Relaxed structures from a DFT study of the etch step *Ti + *NH2 + HBr(g) → *Ti-Br + NH3(g) (HBr turning NH2 into NH3; once the site has reacted with 2 HBr) on bare TiN(100)

They can include metastable forms and reference structures, such as a clean host or a free molecule. Learned potentials proposed many of the starting structures, and made any amorphous part.

A slab (Br3N51Ti52), relaxed in r2SCAN+rVV10 with the first 52 atoms held:
106
Lattice="10.77 0 0 0 10.77 0 0 0 25" pbc="T T F"
N 0 0 6
Ti 2.071 0.414 6
N 4.142 0.828 6
Ti 6.213 1.243 6
N 8.285 1.657 6
Ti 10.356 2.071 6
N 1.657 2.485 6
Ti 3.728 2.9 6
N 5.799 3.314 6
Ti 7.87 3.728 6
N 9.941 4.142 6
Ti 1.243 4.557 6
N 3.314 4.971 6
Ti 5.385 5.385 6
N 7.456 5.799 6
Ti 9.527 6.213 6
N 0.828 6.628 6
Ti 2.9 7.042 6
N 4.971 7.456 6
Ti 7.042 7.87 6
N 9.113 8.285 6
Ti 0.414 8.699 6
N 2.485 9.113 6
Ti 4.557 9.527 6
N 6.628 9.941 6
Ti 8.699 10.356 6
Ti 0 0 8.112
N 2.071 0.414 8.112
Ti 4.142 0.828 8.112
N 6.213 1.243 8.112
Ti 8.285 1.657 8.112
N 10.356 2.071 8.112
Ti 1.657 2.485 8.112
N 3.728 2.9 8.112
Ti 5.799 3.314 8.112
N 7.87 3.728 8.112
Ti 9.941 4.142 8.112
N 1.243 4.557 8.112
Ti 3.314 4.971 8.112
N 5.385 5.385 8.112
Ti 7.456 5.799 8.112
N 9.527 6.213 8.112
Ti 0.828 6.628 8.112
N 2.9 7.042 8.112
Ti 4.971 7.456 8.112
N 7.042 7.87 8.112
Ti 9.113 8.285 8.112
N 0.414 8.699 8.112
Ti 2.485 9.113 8.112
N 4.557 9.527 8.112
Ti 6.628 9.941 8.112
N 8.699 10.356 8.112
Ti 0.412 8.697 10.146
Ti 2.082 0.402 10.243
Ti 6.19 1.246 10.215
N 8.281 1.655 10.245
Ti 10.355 2.086 10.209
N 1.658 2.485 10.249
Ti 3.73 2.873 10.216
N 5.803 3.314 10.241
Ti 7.892 3.732 10.216
Ti 1.224 4.559 10.208
N 3.312 4.967 10.243
Ti 5.39 5.374 10.214
N 7.46 5.799 10.245
Ti 9.542 6.209 10.241
Ti 2.885 7.055 10.243
N 4.972 7.458 10.242
Ti 7.048 7.867 10.211
Ti 4.546 9.554 10.206
N 6.627 9.942 10.242
Ti 8.709 10.352 10.239
N 0.003 0.002 10.257
N 4.137 0.828 10.268
N 9.944 4.142 10.267
N 0.829 6.632 10.26
N 9.114 8.283 10.259
N 2.482 9.112 10.258
Ti 8.275 1.656 12.238
Ti 1.672 2.487 12.247
Ti 5.792 3.307 12.238
Ti 3.335 4.983 12.228
Ti 7.465 5.776 12.243
Ti 4.975 7.433 12.228
Ti 6.62 9.965 12.237
Ti 10.743 0.097 12.278
N 6.224 1.251 12.33
N 10.359 2.044 12.326
N 3.725 2.918 12.338
N 7.854 3.719 12.33
N 1.258 4.569 12.323
Ti 0.853 6.516 12.289
Ti 9.003 8.268 12.282
Ti 2.599 9.138 12.287
N 4.553 9.511 12.316
N 2.045 0.398 12.353
Ti 4.136 0.852 12.448
Ti 9.92 4.141 12.44
N 5.391 5.381 12.376
N 9.536 6.238 12.354
N 2.89 7.052 12.396
N 7.047 7.871 12.367
N 8.706 10.349 12.391
Br 0.393 8.712 14.074
Br 4.188 0.755 14.946
Br 9.958 4.11 14.939

A slab (Br3N51Ti52), relaxed in r2SCAN+rVV10 with the first 52 atoms held:
106
Lattice="10.77 0 0 0 10.77 0 0 0 25" pbc="T T F"
N 0 0 6
Ti 2.071 0.414 6
N 4.142 0.828 6
Ti 6.213 1.243 6
N 8.285 1.657 6
Ti 10.356 2.071 6
N 1.657 2.485 6
Ti 3.728 2.9 6
N 5.799 3.314 6
Ti 7.87 3.728 6
N 9.941 4.142 6
Ti 1.243 4.557 6
N 3.314 4.971 6
Ti 5.385 5.385 6
N 7.456 5.799 6
Ti 9.527 6.213 6
N 0.828 6.628 6
Ti 2.9 7.042 6
N 4.971 7.456 6
Ti 7.042 7.87 6
N 9.113 8.285 6
Ti 0.414 8.699 6
N 2.485 9.113 6
Ti 4.557 9.527 6
N 6.628 9.941 6
Ti 8.699 10.356 6
Ti 0 0 8.112
N 2.071 0.414 8.112
Ti 4.142 0.828 8.112
N 6.213 1.243 8.112
Ti 8.285 1.657 8.112
N 10.356 2.071 8.112
Ti 1.657 2.485 8.112
N 3.728 2.9 8.112
Ti 5.799 3.314 8.112
N 7.87 3.728 8.112
Ti 9.941 4.142 8.112
N 1.243 4.557 8.112
Ti 3.314 4.971 8.112
N 5.385 5.385 8.112
Ti 7.456 5.799 8.112
N 9.527 6.213 8.112
Ti 0.828 6.628 8.112
N 2.9 7.042 8.112
Ti 4.971 7.456 8.112
N 7.042 7.87 8.112
Ti 9.113 8.285 8.112
N 0.414 8.699 8.112
Ti 2.485 9.113 8.112
N 4.557 9.527 8.112
Ti 6.628 9.941 8.112
N 8.699 10.356 8.112
Ti 0.411 8.699 10.146
Ti 2.079 0.402 10.238
Ti 6.215 1.248 10.221
Ti 10.335 2.06 10.205
N 1.656 2.486 10.246
Ti 3.743 2.871 10.216
N 5.8 3.313 10.242
Ti 7.87 3.7 10.215
N 9.943 4.139 10.242
Ti 1.248 4.561 10.211
N 3.315 4.968 10.241
Ti 5.385 5.375 10.216
N 7.459 5.794 10.242
Ti 9.536 6.223 10.242
Ti 2.884 7.057 10.242
N 4.971 7.46 10.241
Ti 7.047 7.874 10.208
Ti 4.546 9.559 10.208
N 6.626 9.943 10.247
Ti 8.703 10.373 10.239
N 4.142 0.828 10.269
N 8.283 1.653 10.268
N 0.827 6.63 10.258
N 9.112 8.29 10.259
N 2.482 9.114 10.259
N 0.003 10.768 10.259
Ti 1.684 2.485 12.234
Ti 5.801 3.309 12.247
Ti 9.922 4.134 12.236
Ti 3.331 4.981 12.229
Ti 7.459 5.785 12.23
Ti 4.974 7.435 12.227
Ti 6.624 9.967 12.243
Ti 10.737 0.11 12.282
N 2.045 0.399 12.349
N 6.212 1.245 12.309
N 10.37 2.066 12.316
N 3.727 2.918 12.337
N 7.865 3.739 12.33
Ti 0.851 6.519 12.285
Ti 9.006 8.257 12.282
Ti 2.597 9.139 12.286
N 4.551 9.513 12.319
N 1.244 4.561 12.369
N 5.391 5.384 12.378
N 9.534 6.222 12.392
N 2.889 7.053 12.393
N 7.047 7.871 12.365
N 8.713 10.334 12.354
Ti 4.131 0.849 12.456
Ti 8.266 1.655 12.457
Br 0.398 8.692 14.078
Br 4.135 0.768 14.941
Br 8.332 1.702 14.942
